Calculated properties

Compound, Symmetry, System, Theory, Remark, Result
ferroelectric NbLiO3, #161, Li-site Ru (RuLi), r2SCAN, the spin is unsure, "local moment on the Ru atom (charge +2, in its PAW sphere) 0.85 μB"
cubic Y2O3, #206, "Y-site Ru (RuY), at the 8a Wyckoff position with 6 O nearest neighbours, average distance 2.28 Å", r2SCAN, the spin is unsure, "local moment on the Ru atom (charge 0, in its PAW sphere) 0.88 μB; local moment on the Ru atom (charge -3, in its PAW sphere) 1.94 μB; local moment on the Ru atom (charge -4, in its PAW sphere) 1.10 μB"